harmonic transition-state theory on RPBE//rev-vdW-DF2 gives SiI2* ⟶ SiI* + I* at the Si-terminated (011) facet of IrSi (lattice constants b < a < c) a log10 of the forward rate constant in s⁻¹ (200 °C) of 10.7, a log10 of the forward rate constant in s⁻¹ (300 °C) of 11.0, a log10 of the forward rate constant in s⁻¹ (400 °C) of 11.3 and a log10 of the reaction probability per collision from the gas (300 °C) of 0.0. transition-state theory with Eckart tunneling on PBE0-D3(BJ)//ωB97X-D3(BJ) (ωB97X-V for some structures) predicts that the gas-phase reaction RuO4 + Si(NH2)(OSiH3)3 → RuO3(OSi(OSiH3)3)(NH2) (second reactant: a molecular model of an amino group on oxide; surface modeled: silicon oxynitride) (remark: not checked against measurements; one step's saddle wasn't found in DFT) has a log10 of the rate constant in cm³ molecule⁻¹ s⁻¹ (100 °C, high-pressure limit) of -27.0, a log10 of the rate constant in cm³ molecule⁻¹ s⁻¹ (200 °C, high-pressure limit) of -24.7, a log10 of the rate constant in cm³ molecule⁻¹ s⁻¹ (300 °C, high-pressure limit) of -23.3 and a log10 of the rate constant in cm³ molecule⁻¹ s⁻¹ (400 °C, high-pressure limit) of -22.2. ωB97M(2) with measured sublimation enthalpies gives the reaction 5 Al(C2H5)3(g) + TaF5(g) → Ta(s) + 5 Al(C2H5)2F(g) + 5/2 C2H4(g) + 5/2 C2H6(g) (remark: the same calculation in ωB97M-V missed its lab check) a reaction enthalpy at 298 K of -1.55 eV. CCSD(T)//PBE0-D3(BJ) gives the gas-phase reaction GaEt → GaH + C2H4 (remark: the same calculation in ωB97M-V missed its lab check; the saddle lies below the separated products) an activation enthalpy at 298 K (one step) of 96.2 kJ/mol. DFT (r2SCAN) predicts that an extra Ru atom in amorphous SiO2 with one OH group to six Si (charge +1, mean over cells) (remark: not checked against measurements; the glass is a bond-switching model; an electronic state is unsure) has a barrier to migrate 10 Å from its lowest site of 1.42 eV. r2SCAN+rVV10 gives Al0.67Sc0.33N in the flat-layer P6_3/mmc-type hexagonal structure (planarity imposed), with Ca on 2.08% and Hf on 2.08% of cation sites (fully relaxed, single Al30Sc16HfCaN48 SQS) an effective coordination number of Hf of 4.9, a mean bond length of Hf of 2.092 Å, an effective coordination number of N of 4.5 and a mean bond length of N of 2.024 Å. PBE0-D3(BJ)//ωB97X-D3(BJ) gives the gas-phase dissociative ionization e⁻ + Al(iBu)2 → Al(iBu) + iBu⁺ (rearranged) + 2 e⁻ (remark: not checked against measurements) a thermochemical threshold energy at 0 K of 8.29 eV. ωB97M-V/SMD//B3LYP-D4 with no outer waters predicts that aqueous-phase [Cu(C2H4N4)(H2O)2]+ (T-shaped, singlet, ligand bound by 1 ring N, protonated at ring N; ligand, in any protonation state: 3-amino-1,2,4-triazole) has a HOMO energy of -8.922 eV, a LUMO energy (may be a diffuse state) of 0.531 eV, a continuum solvation energy of -282.9 kJ/mol and a dipole moment (about the center of mass) of 9.40 D.